First-principles data

compound & symmetry & method & remark & enthalpy of formation [eV/atom] & observed \\
\hline
BiS$_2$Sb$_3$Te$_4$ & No. 6 & LDA & doubtful: it includes the strain energy of another functional's geometry & -0.2 & - \\
Au3Zn8 & C2/m & r2SCAN & - & -0.1 & - \\
HfSi$_4$Ta$_4$Ti$_3$ & No. 38 & MACE-MPA-0 (machine-learned potential) & - & -0.6 & - \\
Cu$_8$PbPt$_6$Sn & No. 2 & SevenNet-l3i5 (machine-learned potential) & - & -0.1 & - \\
BrIK$_2$O$_6$ & No. 160 & SCAN & - & -1.0 & - \\
AsPtSbSr & No. 38 & r2SCAN & - & -0.9 & - \\
Al$_4$CoCu$_4$IrPt$_2$Zr$_4$ & No. 121 & r2SCAN & - & -0.7 & - \\
CaCrO$_4$ & No. 74 & PBEsol & - & -2.4 & CaCrO4 (I41/amd): formation enthalpy -2.3822 eV/atom (single crystal, 298 K) \\
Al$_2$Si$_2$Sr$_3$ & No. 71 & HSE06 & doubtful: it includes the strain energy of another functional's geometry & -0.4 & - \\
Se$_5$SrY$_4$ & No. 166 & r2SCAN+rVV10 & - & -2.1 & - \\
BaF$_6$Pb & No. 148 & mBEEF & doubtful: it includes the strain energy of another functional's geometry & -2.9 & - \\
Cs$_2$HSbZn & No. 11 & PBEsol & - & -0.3 & - \\
AgCuMnS$_4$Si & No. 82 & r2SCAN & - & -0.7 & - \\
Mo$_2$Sn$_3$Te$_{10}$ & No. 12 & r2SCAN & - & -0.1 & - \\
Ba$_2$Cd$_2$O$_{16}$SSe$_3$ & No. 1 & r2SCAN & - & -1.6 & - \\
Cs$_2$H$_6$IrK & No. 225 & PET-MAD-S 1.6 (machine-learned potential) & - & -0.4 & - \\
zircon-type O$_4$VY & - & LDA & - & -3.3 & - \\
Al$_6$NbPt$_2$W$_3$ & No. 160 & MACE-MPA-0 (machine-learned potential) & - & -0.3 & - \\
TaWReS6 & Cm & SevenNet-0+D3(BJ) (machine-learned potential) & - & -0.9 & - \\
Ir$_8$NbTa$_3$ & No. 1 & PBEsol & - & -0.6 & - \\
B$_2$GaLuO$_6$ & No. 148 & r2SCAN & - & -2.8 & - \\
HfNi$_2$Ru$_4$Zn & No. 38 & WC & doubtful: it includes the strain energy of another functional's geometry & -0.1 & - \\
Hf6PdSb & Pm-3 & RPA@r2SCAN & - & -0.3 & - \\
As$_3$Cd$_2$Cs$_4$Mg$_2$Sb & No. 42 & PET-OMat-S (machine-learned potential) & - & -0.5 & - \\